Computed values

otherwise H-covered Si(001)-2×1, with its top layer of Ge, band of the wag of H bonded to B and Ge (mixed with the rock of BH2 bonded to two Ge; twist of BH2 bonded to two Ge; one mode per cell) at the reacting site after the step B2H6(g) → BH3* + BH3(g) (at the two atoms of one dimer (bare Ge and bare Ge)), 2.4 nm² cell; r2SCAN+rVV10 (remark: the product may have lower forms); harmonic wavenumber: 424 cm-1; harmonic wavenumber with D in place of H: 313 cm-1
α-quartz SiO2 (P3221), interstitial B, charge +3, C2 symmetry, local vibrational mode: the 3rd highest of 4, in a phonon gap; HSE06 at r2SCAN's lattice (remark: its lab check passed, but had no case like this); harmonic wavenumber: 948 cm-1
hydroxylated alpha-Al₂O₃ (0001) carrying 15.3 × 10¹⁴ bridging OH/cm², band of the skeletal bend at Al bonded to six O (mixed with the antisymmetric Al-O stretch of O bonded to two Al and Hf; skeletal bend at Hf bonded to six O; one mode per cell) at the reacting site after the step O-H* + Hf(OMe)4 → O-Hf(OMe)3* + MeOH, 1.4 nm² cell; DFT (PBEsol) (remark: such values missed their lab check in r2SCAN+rVV10; the product may have lower forms; less sure, as it couples to atoms that were held); harmonic wavenumber: 618 cm-1
β-Si3N4(0001) with 6.0 NH2 and 6.0 NH per nm², band of the twist of NH2 bonded to Hf and Si (one mode per cell) at the reacting site after the step N-H* + Hf(NEtMe)4 → N-Hf(NEtMe)3* + HNEtMe, 1.5 nm² cell; DFT (PBEsol) (remark: such values missed their lab check in r2SCAN+rVV10; the product may have lower forms); harmonic wavenumber: 917 cm-1
m-HfO₂, nearest-neighbor Si_Hf–Sn_Hf pair, charge 0, C1 symmetry, local vibrational mode: the highest of 3, mainly a stretch of O-Si; HSE06 at r2SCAN's lattice (remark: its lab check passed, but had no case like this); harmonic wavenumber: 898 cm-1